formula & symmetry & system & theory & remark & result \\
\hline
hydroxylated monoclinic HfO$_{2}$(-111) surface (2.3 terminal OH/nm², 2.3 bridging OH/nm²) & - & surface Hf atom (bonded to 6 O, and to O of the adsorbate; 1.5 Å below the adsorbate-free surface's top heavy atom) beside the adsorbed product of the step O-AlMe(OiPr)* + H2O → O-Al(OH)(OiPr)* + CH4 (earlier: AlMe2(OiPr) monomer binds at O-H and loses Me as CH4), adsorbed at an areal density of 0.76/nm² & r²SCAN on r²SCAN+rVV10 geometries & the product may have lower forms & ground-state Bader charge of Hf 2.68 e; Bader charge of Hf with the core hole (hole charge included) 2.81 e \\
AlSc & No. 221 & Hf diffusing by the vacancy mechanism, Sc-site substitutional–vacancy pair, vacancy also on the Sc site & r²SCAN & - & hafnium Bader net charge in the minimum-energy state 0.57 e; local magnetic moment on Hf in the most stable configuration 0 μ_B; relaxation volume in the lowest-energy state -12.3 Å^3; shortest Hf-Al distance in the lowest-energy state 2.88 angstrom; shortest Hf-Sc distance in the lowest-energy state 3.29 angstrom \\
amorphous HfO2 between TaN(001) electrodes with 4.8 more O per nm² & - & Hf atom (bonded to 5 O at 2.01 to 2.07 Å; bonded to the added O; 2.8 Å into the amorphous HfO2 from the electrode's outer plane) at O on N's site (0.9 Å outside the electrode's outer plane) in a stack & r²SCAN & one small model of the interface; the stack has a lower, rebuilt form & ground-state Bader charge of Hf 2.70 e; number of electrons gained by the core-ionized atom in bands within ~1 eV of E$_{F}$ 0.39 \\
Ti2AlN & P63/mmc & Hf on Ti's site & r²SCAN & - & Hf Bader charge 1.40 e; Hf magnetic moment 0 μ_B; V$_{rel}$ 5.5 Å^3; shortest Hf-N interatomic distance 2.16 angstrom \\
hydroxylated hexagonal La$_{2}$O$_{3}$(0001) (10.0 OH/nm²) & - & Hf atom (in C7H11HfN; bonded to N and 5 C, and to 2 O of the surface) of the adsorbed product of the step O-H* + O-Hf(C5H5)(NMe2)2* → (O)2Hf(C5H5)(NMe2)* + HNMe2 (earlier: HfCp(NMe2)3 binds at O-H and loses NMe2 as HNMe2), adsorbed at an areal density of 0.83/nm² & r²SCAN on r²SCAN+rVV10 geometries & one of several forms of this termination; the surface is metastable, as it has a lower form; the product may have lower forms & ground-state Bader charge of Hf 2.32 e \\